Task: estimate the r²SCAN result for an O atom (bonded to 4 In; 3.02 Å from the defect) at an O vacancy (charge 0; the missing O was bonded to 3 In and 1 Ga; nearest metals In at 2.0 Å, In at 2.1 Å, In at 2.1 Å, Ga at 2.3 Å and Ga at 4.0 Å) in amorphous indium gallium oxide with an atomic In:Ga ratio of 2:1 (remark: not checked against measurements; a learned potential made the glass; it may ionize in a larger cell; with the core hole its sign may differ).
Answer: O 1s BE shift (initial state only) vs. mean O BE of the defect-free film -0.20 eV and initial-state contribution to the O 1s binding energy shift, referenced to the same atom with no defect present 0.00 eV

Q: What does r²SCAN give for an O atom (bonded to 3 Ga; 2.83 Å from the defect) at an O vacancy holding two H (charge 0; as two H on metals; the missing O was bonded to 3 Ga; nearest metals Ga at 1.9 Å, Ga at 2.2 Å, Ga at 2.6 Å, Ga at 2.7 Å and Ga at 2.9 Å) in Ga2O3 in the amorphous state (remark: not checked against measurements; a learned potential made the glass; with the core hole its sign may differ)?
A: The O 1s BE shift (initial state only) vs. mean O BE of the defect-free film is -0.15 eV and the initial-state contribution to the O 1s binding energy shift, referenced to the same atom with no defect present is -0.16 eV.

Task: estimate the r²SCAN result for an O atom (bonded to 1 Ga and 2 Zn; 3.80 Å from the defect) at interstitial H (charge +1; as a hydroxyl; nearest metals Zn at 2.4 Å, Zn at 2.4 Å, Zn at 2.6 Å, Ga at 2.7 Å and Zn at 2.7 Å) in amorphous gallium zinc oxide with an atomic Ga:Zn ratio of 1:1 (remark: not checked against measurements; a learned potential made the glass; includes a lasting rearrangement of the glass; without the cell's charged background, about 0.2 eV higher per unit of positive charge; with the core hole its sign may differ).
Answer: O 1s BE shift (initial state only) vs. mean O BE of the defect-free film -0.47 eV and initial-state contribution to the O 1s binding energy shift, referenced to the same atom with no defect present -0.01 eV

Task: estimate the r²SCAN result for an O atom (bonded to 1 In, 1 Ga and 1 Zn; 2.59 Å from the defect) at an O vacancy (charge 0; the missing O was bonded to 1 Ga and 3 Zn; nearest metals Zn at 1.5 Å, Ga at 1.6 Å, Zn at 2.0 Å, Zn at 2.7 Å and Zn at 3.5 Å) in amorphous In-Ga-Zn-O (In:Ga:Zn = 1:3:6) (remark: not checked against measurements; a learned potential made the glass; with the core hole its sign may differ).
Answer: O 1s BE shift (initial state only) vs. mean O BE of the defect-free film -0.29 eV and initial-state contribution to the O 1s binding energy shift, referenced to the same atom with no defect present -0.05 eV